Within rev-vdW-DF2//r2SCAN+rVV10, H2O adsorbed on a full inhibitor layer of (dimethylamino)trimethylsilane (bound by SiMe3(NMe2) → SiC5H14N* + ½ H2; 1.9 per nm²) on bare Ru(0001) (1.57 nm² cell) (remark: r2SCAN+rVV10 missed its lab check on layers' densities and losses) is found to have a molecular adsorption energy (negative if bound) of -0.38 eV. H2O adsorbed on a full inhibitor layer of butanal (bound by butanal → C4H7O* + ½ H2; 4.0 per nm²) on clean W(110) (1.48 nm² cell) was studied in r2SCAN+rVV10 (remark: this method missed its lab check on layers' densities and losses), where its molecular adsorption energy (negative if bound) equals -0.81 eV. Within ωB97M-V//r2SCAN+rVV10, (cyclopentadienyl)tris(dimethylamido)hafnium adsorbed on OH/NH-covered β-Si3N4(0001), with 6.0 OH nm⁻² and 6.0 NH nm⁻² (1.50 nm² cell) (remark: not checked against measurements; the slab has a lower form) is found to have a molecular adsorption energy (negative if bound) of -0.85 eV. Within rev-vdW-DF2//r2SCAN+rVV10, trichloro(cyclopentadienyl)hafnium adsorbed on amorphous SiO2 with 4.1 OH per nm² (1.45 nm² cell) (remark: not checked against measurements; one patch of a glass that a learned potential made; the slab has a lower form) is found to have a molecular adsorption energy (negative if bound) of -0.85 eV. Bis(tert-butylimido)bis(dimethylamido)molybdenum adsorbed on a full inhibitor layer of ethanol (bound by EtOH + OH* → C2H5O* + H2O; 5.4 per nm²) on amorphous Al2O3 with 7.2 OH per nm² (1.11 nm² cell) was studied in rev-vdW-DF2//r2SCAN+rVV10 (remark: not checked against measurements; crowded by its periodic images; one patch of a glass that a learned potential made; the slab has a lower form), where its molecular adsorption energy (negative if bound) equals -0.78 eV. HfI4 adsorbed on a full inhibitor layer of acetic acid (bound by AcOH → C2H3O2* + ½ H2; 6.7 per nm²), less one molecule per cell, on clean Cu(111) (1.48 nm² cell) was studied in optB88-vdW//r2SCAN+rVV10 (remark: not checked against measurements), where its molecular adsorption energy (negative if bound) equals -0.84 eV.